{"compound": "TaMoS3Se", "space_group": "P-3m1, trigonal", "method": "HISS", "N(E) within ~0.4 eV of EF [states/eV per atom]": 0.261}
{"compound": "Sc2Te", "space_group": "I4/mmm, tetragonal", "method": "r2SCAN+D3(BJ)-ATM+SOC", "N(E) within ~0.4 eV of EF [states/eV per atom]": 0.837}
{"compound": "PdIn2", "space_group": "I4/mcm, tetragonal", "method": "LDA", "N(E) within ~0.4 eV of EF [states/eV per atom]": 0.386}
{"compound": "HfTi3N", "space_group": "Pmn21, orthorhombic", "system": "neutral native hafnium interstitial, 30-atom cell", "method": "PBEsol", "N(E) within ~0.4 eV of EF [states/eV per atom]": 0.828}
{"compound": "Ti4NbMo3C4", "space_group": "R3m, rhombohedral", "system": "neutral molybdenum antisite on the titanium site (site 1 of 2), 24-atom cell", "method": "PBEsol", "N(E) within ~0.4 eV of EF [states/eV per atom]": 0.795}
{"compound": "HfMnInS3", "space_group": "Cmcm, orthorhombic", "system": "neutral vacant sulfur site (4-fold site), 36-atom cell", "method": "PBEsol", "remark": "not the ground state", "N(E) within ~0.4 eV of EF [states/eV per atom]": 0.442, "electron spin polarization in an energy window around EF [%]": -46.24, "net spin magnetic moment per cell [μB]": 19.76, "largest atomic spin magnetic moment [μB]": 3.278}
{"compound": "Zr5Te6", "space_group": "P-3m1, trigonal", "method": "GAM", "N(E) within ~0.4 eV of EF [states/eV per atom]": 0.594}
{"compound": "W3VS4Se4", "space_group": "Cm, monoclinic", "method": "r2SCAN+D3(BJ)", "N(E) within ~0.4 eV of EF [states/eV per atom]": 0.287}
{"compound": "MgMoIr2", "space_group": "P4/mmm, tetragonal", "system": "molybdenum-site tungsten, 1 in 8", "method": "HSE06", "N(E) within ~0.4 eV of EF [states/eV per atom]": 0.412}
{"compound": "Mo4Co3", "space_group": "P6/mmm, hexagonal", "system": "molybdenum-site vanadium (14-fold site), 6.25% V", "method": "PBEsol", "N(E) within ~0.4 eV of EF [states/eV per atom]": 1.072}
{"compound": "MnCr2TeO8", "space_group": "Cmmm, orthorhombic", "method": "r2SCAN", "remark": "not the ground state", "N(E) within ~0.4 eV of EF [states/eV per atom]": 0.252, "electron spin polarization in an energy window around EF [%]": 50.61, "largest atomic spin magnetic moment [μB]": 2.750}
{"compound": "Mn2AuC", "space_group": "P63/mmc", "system": "neutral Au vacancy, 32-atom cell", "method": "PBEsol", "N(E) within ~0.4 eV of EF [states/eV per atom]": 0.734, "electron spin polarization in an energy window around EF [%]": -2.74, "net spin magnetic moment per cell [μB]": 37.1, "largest atomic spin magnetic moment [μB]": 2.272}